PBEsol+D3(BJ) run on InGa3TeSe3 (P3m1) finished: CBM effective mass = 0.07 m₀